We ran HSE06 on r²SCAN geometries on an O atom (bonded to 1 In, 1 Ga and 2 Zn; to 2 In and 2 Zn without the defect; 3.71 Å from the defect) at an O vacancy holding one H (charge -1; as H on metal; the missing O was bonded to 2 In, 1 Ga and 1 Zn; nearest metals In at 2.1 Å, Ga at 2.1 Å, Zn at 2.2 Å, In at 2.3 Å and Zn at 3.3 Å) in amorphous InGaZnO₄ (remark: such values missed their lab check; a learned potential made the glass; it may ionize in a larger cell; metals trap two of the electrons, and in HSE06 such forms are almost never as stable as charge +1) and found that its ¹⁷O QCC (C_Q) is -2.05 MHz.
When Ti on Hf's site in HfO2 in Pca21 (net spin 2 μB at charge +2 and 1 μB at charge +1) is calculated with HSE06 (remark: the same atoms are lower as another defect; the host itself traps this carrier about as well), the E(2+/1+) - E_VBM is 0.43 eV and the E_CBM - E(2+/1+) is 5.66 eV.
When an In atom (bonded to 6 O; 3.08 Å from the defect) at interstitial H (charge -1; as H on metal; nearest metals In at 2.0 Å, In at 2.1 Å, Zn at 2.4 Å, Zn at 2.6 Å and Zn at 2.7 Å) in amorphous oxide of In and Zn in the atomic ratio 1:3 is calculated with r2SCAN (remark: such values missed their lab check, which had only other elements; a learned potential made the glass; usually not the lowest form at this charge), the ¹¹⁵In quadrupolar coupling constant C_Q is -69 MHz and the electric field gradient asymmetry parameter is 0.70.
We ran ωB97X-D3(BJ) on gaseous Ga(SiMe3)Cl2 (name: dichloro(trimethylsilyl)gallium) and found that its zero-point energy EZP is 3.127 eV.
We ran r²SCAN+rVV10 on an unsupported 6-cation-layer (100) slab cleaved from ferroelectric o-Hf₀.₅Zr₀.₅O₂ (Pca21) (c as the polar axis, Hf layers alternating with Zr layers, each surface carrying 2 adsorbed NH₃ per 26 Å²) (remark: not checked against measurements; sensitive to the arrangement of H; the k-mesh can miss a band edge) and found that its E_vac − E_CBM(bulk) at the positive polar face is -0.34 eV and its electron affinity from the bulk CBM at the negative polar surface is 0.38 eV.
When the gas-phase dissociation Ge(OMe)3 → Ge(OMe)2 + OCH3 is calculated with r²SCAN-D4//ωB97X-D3(BJ) (remark: not checked against measurements), the bond dissociation energy at 0 K is 1.51 eV.
We ran HSE06 on r²SCAN geometries on a Ga atom (bonded to 4 O at 1.83 to 1.89 Å) (the lower in coupling of 2 such) in amorphous oxide of In and Ga in the atomic ratio 1:2 (defect-free, melt-quenched sample 1) (remark: such values missed their lab check; a learned potential made the glass) and found that its C_Q(⁷¹Ga) is 16.3 MHz.
When polar orthorhombic HfO₂ (space group 29) with cation-site Sm at 6.25% and compensating O vacancies on 1.56% of the O sublattice (stress-free cell, one SQS of composition Hf₃₀Sm₂O₆₃, uniform +P to -P reversal, polar ↔ spacer layers) is calculated with r²SCAN+rVV10 (remark: another path to the same state is lower; 4f levels left out), the transition-state cell volume normalized per cation site is 35.56 Å³ and the theoretical E_gap (at the transition state) is 3.97 eV.
When the reaction CH3C(CH2)NH2* → CH2C(CH2)NH2* + H* on Si-terminated CoSi2(111) is calculated with rev-vdW-DF2 (remark: this method missed its lab check), the Ea from the adsorbed reactant is 0.80 eV and the TS energy vs. gas-phase reactant is -0.37 eV.
We ran HSE06 ΔSCF on r²SCAN+rVV10 geometries on a surface Ga atom (bonded to 4 N; 2.6 Å below the surface's top heavy atom; one of 6 alike) of GaN(101̄0) with coadsorbed OH and H, one on each first-layer Ga and N atom, respectively (remark: its lab check passed, but had no case like this; its calibration, in a metal, may not carry over) and found that its Ga 2p3/2 CEBE (vs. vacuum, calibrated to one measured line) is 1122.46 eV.
When interstitial F adjacent to interstitial H (Fᵢ–Hᵢ) in monoclinic ZrO₂ (charge +1, spin 1/2, about C1 symmetry, nucleus: Zr with 7 O at 2.06 to 2.33 Å and 1 F at 2.25 Å, 2.23 Å from the atom with the most spin) is calculated with r²SCAN on HSE06 geometries (remark: the isotropic part lacks core polarization; in a test radical the isotropic part was over 25% off the all-electron value), the ⁹¹Zr dipolar hyperfine term T (A∥ = a_iso + 2T) is -1.31 MHz.
When the gas-phase reaction GaMe3 + NH3 → GaMe2(NH2) + CH4 is calculated with ωB97M(2)//PBE0-D3(BJ) (remark: not checked against measurements), the 298 K reaction enthalpy is -66.9 kJ/mol.
When polar orthorhombic HfO₂ (space group 29) with cation-site Ca at 6.25% and compensating O vacancies on 3.12% of the O sublattice (stress-free cell, one SQS of composition Hf₃₀Ca₂O₆₂, uniform +P to -P reversal, polar ↔ spacer layers) is calculated with r²SCAN+rVV10, the transition-state cell volume normalized per cation site is 33.48 Å³ and the theoretical E_gap (at the transition state) is 4.27 eV.
When a C atom (bonded to 3 H and N; one of 8 alike) of intact adsorbed Zr(NMe2)4 on pristine Mo(110) (at a coverage of 0.89/nm²) is calculated with r²SCAN+rVV10, the smallest bonded C–H distance is 1.09 Å, the maximum C–H bond length is 1.11 Å, the r(C-N) is 1.46 Å and the height above the topmost non-hydrogen atom of the adsorbate-free surface is 2.9 Å.
We ran scalar-relativistic r²SCAN on an isolated pair of neutral H and Pt atoms (lowest electronic state found, relative to the separate atoms) (remark: not checked against measurements) and found that its V(r = 0.3 Å) is 517.9 eV, its V(r = 0.35 Å) is 356.3 eV and its V(r = 0.4 Å) is 251.7 eV.
We ran HSE06 on Si-site C adjacent to Si-site P (C_Si–P_Si) in alpha-quartz SiO₂ in No. 154 (charge 0, spin 1/2, about C1 symmetry, nucleus: Si with 4 O at 1.61 to 1.62 Å, 2.89 Å from the atom with the most spin) (remark: this charge is never the stable one) and found that its net spin within the atom's Voronoi cell is 0.013 electrons, its net s-electron spin within the atom's projector augmented-wave sphere is 0.001 electrons, its PAW-sphere p spin population of the atom is 0.004 electrons and its integrated d spin density inside the atomic PAW sphere is 0.005 electrons.